Calculations on a slab cut parallel to the (010) plane of Mg2BN2Br (about 10 Å thick) with hybrid DFT (HSE06) yield an ionization energy of 5.98 eV. With hybrid DFT (HSE06), we obtain for the (11-20) surface of KCuTe (space group P-6m2) (19.7 Å film) an ionization energy of 4.12 eV. Calculations on a (11-20)-oriented surface of Ba2PdSe (space group R-3m) (4.6 Å film) with hybrid DFT (HSE06) yield an ionization energy of 3.41 eV. Calculations on a tellurium dopant on a sulfur site (TeS) (next to 1 Sb) in a sheet of SbS2 (1 in 20) with hybrid DFT (HSE06) (remark: doubtful: the cells may differ in a second way, such as a distortion that only some of them made, so their differences needn't come from the stated change) yield an ionization energy of 5.36 eV. Calculations on a free-standing 2D crystal of SnTeS4 (space group P2/m) (4 layers) with DFT (LDA) yield an ionization energy of 6.04 eV. With TM, we obtain for a (010)-oriented surface of BeHgS2 (space group Pmn21) (15.3 Å film) an ionization energy of 5.44 eV. Measurements on InP (phase not stated) find an ionisation energy of 5.69 eV (photothreshold). Calculations on a (001)-oriented surface of indium phosphide (space group P42/mnm) (10.4 Å film) with DFT (PBEsol) yield an ionization energy of 5.11 eV. Calculations on a (001)-oriented surface of potassium hydrogen selenite (space group P-1) (11.7 Å film) with hybrid DFT (HSE06) yield an ionization energy of 6.27 eV. Calculations on a (100)-oriented surface of RbLi2F3 (space group I4/mmm) (3.8 Å film) with MS-B86bl yield an ionization energy of 6.74 eV. Calculations on a (11-20)-oriented surface of CaGeSeO6 (space group P312) (4.9 Å film) with hybrid DFT (HSE06) yield an ionization energy of 7.60 eV. With DFT (LDA), we obtain for a (010)-oriented surface of MgCdSSe (space group Pm) (6.2 Å film) an ionization energy of 6.05 eV. Calculations on a (010)-oriented surface of Ga4NP2As (space group Cm) (7.4 Å film) with DFT (PBEsol) yield an ionization energy of 5.44 eV. With HLE16, we obtain for the (100) surface of CsTl2NbTe4 (space group I-42m) (12.3 Å film) an ionization energy of 6.02 eV. With DFT (PBEsol), we obtain for a (110)-oriented surface of BeCdSe2 (space group I-42d) (8.0 Å film) an ionization energy of 5.93 eV. With SCAN, we obtain for a (110)-oriented surface of germanium ditelluride (space group I-42d) (12.4 Å film) an ionization energy of 5.13 eV. Calculations on a (100)-oriented surface of RbKBi2O4 (space group C2) (9.8 Å film) with DFT (r2SCAN) yield an ionization energy of 5.33 eV. Calculations on a (110)-oriented surface of SrCaSn (space group F-43m) (10.9 Å film) with TASK yield an ionization energy of 3.01 eV. With rev-vdW-DF2, we obtain for a (010)-oriented surface of Bi3SeS3 (space group P21/m) (7.7 Å film) an ionization energy of 4.72 eV. With DFT (PBEsol), we obtain for the (001) surface of AuInTe2 (space group I-42m) (20.7 Å film) an ionization energy of 5.52 eV. Calculations on a (100)-oriented surface of Cd2SeTe (space group Pmn21) (6.7 Å film) with HSE06@PBE yield an ionization energy of 5.93 eV. With hybrid DFT (HSE06), we obtain for a (100)-oriented surface of silver indium selenide (space group Pna21) (3.7 Å film) an ionization energy of 6.34 eV. With GAM, we obtain for the (11-20) surface of KBiSeTe (space group R3m) (10.9 Å film) an ionization energy of 4.30 eV. With r2SCAN+rVV10, we obtain for a free-standing 2D crystal of molybdenum(VI) dichloride dioxide (space group Cc) (1 layer) an ionization energy of 8.43 eV. Calculations on Sb substituting for P in a sheet of YPSe4 (1 in 6) with hybrid DFT (HSE06) yield an ionization energy of 6.66 eV.